Calculated properties

1. Ga2SeS2 (Cc): DFT (r2SCAN) ΔEf -0.77 eV atom⁻¹
2. AgTiVO5 (C2/c): DFT (r2SCAN) ΔEf -2.38 eV atom⁻¹
3. Y4CoAl (F-43m, #216): DFT (r2SCAN) ΔEf -0.21 eV atom⁻¹
4. Na4U3RuN8 (R-3m): DFT (r2SCAN) ΔEf -0.93 eV atom⁻¹
5. Y4IrTe3 (Cmmm, #65): r2SCAN+rVV10 ΔEf -1.40 eV atom⁻¹
6. MnRhAl2 (P4/mmm, #123): DFT (r2SCAN) ΔEf -0.68 eV atom⁻¹
7. Sc3Pt3Al8 (C2/m, #12): DFT (r2SCAN) ΔEf -0.88 eV atom⁻¹
8. HfRhIrAl (F-43m, #216): DFT (r2SCAN) ΔEf -1.06 eV atom⁻¹
9. Sr2CaCu4O8 (Cmmm, #65): DFT (r2SCAN) ΔEf -1.72 eV atom⁻¹
10. Ca2Bi4Ti5O18 (Aea2, #41): DFT (r2SCAN) ΔEf -2.69 eV atom⁻¹
11. Sc2Ni2Ge (C2/c): DFT (r2SCAN) ΔEf -0.67 eV atom⁻¹
12. Rh4Cu5 (I4/mmm, #139): DFT (r2SCAN) ΔEf 0.07 eV atom⁻¹
13. Sr2Cu(PO4)2 (C2/m, #12): DFT (r2SCAN) ΔEf -2.69 eV atom⁻¹
14. RaMgAs2 (Fmm2, #42): r2SCAN+rVV10 ΔEf -0.98 eV atom⁻¹
15. In4SnTe5 (I4/mmm, #139): r2SCAN+rVV10 ΔEf -0.36 eV atom⁻¹
16. Ru2NbSi (P4/mmm, #123): DFT (r2SCAN) ΔEf -0.52 eV atom⁻¹
17. CoNi2P (Pnma, #62): DFT (r2SCAN) ΔEf -0.32 eV atom⁻¹
18. Sc2BiAs (R-3m, #166): DFT (r2SCAN) ΔEf -1.19 eV atom⁻¹
19. lead carbodiimide (Pnma, #62): r2SCAN+rVV10 ΔEf 0.03 eV atom⁻¹
20. La4GaGe3 (Pmm2, #25): DFT (r2SCAN) ΔEf -0.90 eV atom⁻¹
21. Rb2ZrSe3 (Cmcm): r2SCAN+rVV10 ΔEf -1.59 eV atom⁻¹
22. Cu2Au7Ga2 (C2/m): DFT (r2SCAN) ΔEf -0.03 eV atom⁻¹
23. CsCaTiCl6 (C2, #5): r2SCAN+U+rVV10 ΔEf -2.27 eV atom⁻¹
24. In3Ga (Pmmn, #59): DFT (r2SCAN) ΔEf 0.04 eV atom⁻¹